Computed values

the gas-phase dissociation WO3 → WO2 + O
functional: ωB97M-V//ωB97X-D3(BJ)
remark: not checked against measurements; spin-contaminated
bond dissociation energy at 0 K: 6.01 eV

isolated neutral As–Bi atom pair, lowest electronic state found, unrestricted calculation
functional: scalar-relativistic r²SCAN
net number of unpaired spins (0.9 Å apart): 0.00
net number of unpaired spins (1 Å apart): 0.00
net number of unpaired spins (1.1 Å apart): 0.00
net number of unpaired spins (1.2 Å apart): 0.00
net number of unpaired spins (1.3 Å apart): 0.00
net number of unpaired spins (1.4 Å apart): 0.00

monoclinic ZrO2 [P21/c], F on O's site next to a vacancy of O, charge -1, on the O site with 4 Zr at 2.15 to 2.27 Å and the O site with 3 Zr at 2.05 to 2.16 Å, atom: F with 3 Zr at 2.13 to 2.28 Å and 3 O at 2.54 to 2.71 Å, part of the defect
functional: PBEsol ΔSCF on r²SCAN geometries
remark: such values missed their lab check, which had only other elements
core-level F 1s binding-energy shift (relative to F on O's site at charge +1): -0.56 eV

single HF molecule on freestanding graphene with a pore formed by removing one six-carbon ring and substituting O for the 6 edge atoms, permeation TS
functional: r²SCAN+rVV10
harmonic wavenumber of the guest with the sheet held still (highest mode): 3908 cm-1
harmonic wavenumber of the guest with the sheet held still (2nd highest mode): 545 cm-1
harmonic wavenumber of the guest with the sheet held still (3rd highest mode): 482 cm-1
harmonic wavenumber of the guest with the sheet held still (4th highest mode): 147 cm-1
harmonic wavenumber of the guest with the sheet held still (5th highest mode): 135 cm-1

zinc-blende GaP [F-43m], interstitial Ta, in the growth that favours it most, with chemical potentials relative to the elements of -1 eV for Ta
functional: r²SCAN with HSE06 band edges
remark: a lower state may be missing; an unsure finite-size correction; not checked against measurements
formation energy with Fermi level at valence band top (charge +4): 3.16 eV

chlorine substituting for oxygen in amorphous InGaZnO4 with a low density of 5.24 g/cm³, EF = EC, μ = ½E(Cl2) and ½E(O2), site with original d(O–Ga) = 1.82 Å, d(O–Zn) = 1.90 Å, d(O–In) = 2.11 Å
functional: DD-PBE0
remark: a learned potential made the glass; not checked against measurements; one site in one model; the ion has left its site, so it's more like an interstitial near a neutral vacancy
formation energy (charge -1): 1.67 eV

Ta5Ge3 [I4/mcm], r2SCAN structure
functional: PBEsol
mean Fermi velocity: 3.19 ×10⁵ m/s

niccolite (NiAs)
functional: r²SCAN + Boltzmann transport
remark: this method missed its lab check; the lattice has imaginary phonons at 295 K in one or more functionals
phonon-limited resistivity at 295 K (along a): 14.6 μΩ cm
phonon-limited resistivity at 295 K (along c): 14.9 μΩ cm
phonon-limited resistivity at 295 K (averaged over directions): 14.7 μΩ cm

added Sc atom in a-Al2O3, Fermi level in the centre of the gap
functional: r²SCAN+rVV10 on r²SCAN geometries
remark: not checked against measurements; a learned potential made the glass
most stable charge state: 3 e

cerium-doped HfO2 in the polar Pca2_1 phase, Ce on 6.25% of cation sites, film orientation (111), -1% biaxial strain, Hf30Ce2O64 simulation cell, one quasi-random structure
functional: r²SCAN+rVV10
mean Born effective charge of Ce: 5.48 e
mean Born effective charge of Hf: 5.24 e
mean Born effective charge of O: -2.63 e

adatom of H on free-standing monolayer WSe2 (2H) under 2% biaxial tension
functional: r²SCAN+rVV10
remark: the same atoms are lower as another defect; not checked against measurements
binding energy of the free neutral atom to the sheet (positive if bound): 0.41 eV

amorphous In-Ga-Zn oxide (In:Ga:Zn = 3:1:1), O atom (bonded to 2 In and 1 Ga at 1.90 to 2.32 Å), defect-free, quenched sample 4
functional: r²SCAN with semicore states
remark: such values missed their lab check; a learned potential made the glass
quadrupole coupling C_Q of ¹⁷O: -3.67 MHz

bare cubic TaN(100), distorted, surface Ta atom (bonded to 5 N, and to N of the adsorbate; 0.6 Å below the adsorbate-free surface's top heavy atom; one of 2 alike) beside intact adsorbed SiMe2(NMe2)2, coverage 0.65 per nm²
functional: r²SCAN ΔSCF on r²SCAN+rVV10 geometries
remark: its lab check passed, but had no case like this; the thin slab distorts; the surface is metastable, as it has a lower form; partly dissociated, with a bond stretched by over 18%; the slab is probably too thin, so it may be 0.4 eV off
core-level Ta 4f7/2 binding-energy shift (relative to the substrate's own line): -0.17 eV
initial-state part of the Ta 4f7/2 shift (relative to the substrate's own line): -0.29 eV
final-state (screening) part of the Ta 4f7/2 shift (relative to the substrate's own line): 0.12 eV

gaseous IrCp(CO)(NCMe), name: (acetonitrile)(carbonyl)(cyclopentadienyl)iridium
functional: ωB97X-D3(BJ)
Hirshfeld charge on the Ir atom: 0.01 e
Hirshfeld charge on the cyclopentadienyl ligand: -0.05 e
Hirshfeld charge on the carbonyl ligand: -0.13 e
Hirshfeld charge on the acetonitrile ligand: 0.17 e

clean W(110), bis(cyclopentadienyl)dimethylhafnium adsorbed on a full inhibitor layer of (dimethylamino)trimethylsilane (bound by SiMe3(NMe2) → SiC5H14N* + ½ H2; 2.0 per nm²), less one molecule per cell,, supercell area of 1.48 nm²
functional: rev-vdW-DF2//r²SCAN+rVV10
remark: not checked against measurements
molecular adsorption energy (negative if bound): -1.60 eV

O vacancy near the amorphous Al2O3/amorphous InGa3Zn2O8 interface, z = 4.2 Å into a-Al2O3 (z = 0 at interface 1), bonding neighbors: 4 Al
functional: r2SCAN
remark: one site in one model; a lower structure may be missing; the same calculation in HSE06 missed its lab check
effective correlation energy U (charge +1): -1.00 eV

clean monoclinic HfO2(-111) surface, reaction Hf* + ZrCl4(g) → [1 Zr in Hf's place]* + HfCl4(g) at a top Hf atom (originally bonded to 6 O), cell area 1.31 nm²
functional: ωB97M-V//r²SCAN+rVV10
remark: not checked against measurements
reaction energy of the conversion: -0.03 eV

anatase (TiO2), niobium dopant on a titanium site
functional: r²SCAN with HSE06 band edges
remark: a further charge may be stable; this method missed its lab check
highest stable charge: 1 e
lowest stable charge: 0.00 e

non-crystalline SiO2 with free OH at an areal density of 1.4 nm⁻², etch step (*O)2SiF2 + HF(g) → (*O)SiF3 + *OH (HF breaking the Si-O back bond, with a neighbouring group of the surface as the proton's relay; once the site has reacted with 1 HF), at the Si atom initially bonded to two F (1.58, 1.58 Å) and two O (1.59, 1.60 Å), 1.60 Å bond cleaved, 1.45 nm² surface cell
functional: r²SCAN+rVV10
remark: this method missed its lab check on barriers; one patch of a glass that a learned potential made; one site of one small amorphous model; other bonds change too; the surface is metastable, as it has a lower form
activation barrier (from the adsorbed state): 1.35 eV
transition-state energy (relative to the separated reactants): 0.89 eV
overall barrier (largest rise from any state to a later one): 1.35 eV

adlayer of Cp on Sc/Si-terminated ScSi(010) (axes c < a < b), A = 1.16 nm²
functional: rev-vdW-DF2
work function (0.9 per nm²): 3.23 eV
mean Bader charge per adsorbate (0.9 per nm²): -0.72 e
work function (1.7 per nm²): 3.48 eV
mean Bader charge per adsorbate (1.7 per nm²): -0.71 e
work function (2.6 per nm²): 3.63 eV
mean Bader charge per adsorbate (2.6 per nm²): -0.71 e

the reaction CH2C* → CH2* + C* on Mo(110)
functional: harmonic transition-state theory on r²SCAN+rVV10//rev-vdW-DF2
remark: the same calculation in rev-vdW-DF2 missed its lab check on barriers
log10 of the forward rate constant in s⁻¹ (200 °C): 1.2
log10 of the forward rate constant in s⁻¹ (300 °C): 3.3
log10 of the forward rate constant in s⁻¹ (400 °C): 4.8
log10 of the backward rate constant in s⁻¹ (300 °C, per site at unit coverages): -0.5

AlN(0001) with 3/4 ML NH2 and 1/4 ML NH3 on the top-layer Al atoms, (cyclopentadienyl)trimethoxohafnium adsorbed, 1.00 nm² slab cell, gas phase at 10 Pa
functional: transition-state theory on HSE06-D3(BJ)//r²SCAN+rVV10
remark: not checked against measurements; the polar slab has an unscreened field
log10 of the equilibrium fractional coverage by the intact molecule, ignoring reactions (250 °C): -9.7

gas-phase dissociative ionization e⁻ + Ru(allyl)Br → RuBr + allyl⁺ + 2 e⁻
functional: PBE0-D3(BJ)//ωB97X-D3(BJ)
remark: not checked against measurements
thermochemical threshold energy at 0 K: 11.23 eV

sinoite (Si2ON2), sulfur dopant on an oxygen site
functional: DD-RSH-CAM
zero phonon line (electron capture at charge +1): 6.93 eV
relaxation energy (electron capture at charge +1): 1.15 eV
mean phonon energy (electron capture at charge +1): 70 meV
lower bound on the Huang Rhys factor (electron capture at charge +1): 16.4
classical barrier to nonradiative capture (electron capture at charge +1): 7.25 eV
emission peak if radiative (electron capture at charge +1): 5.78 eV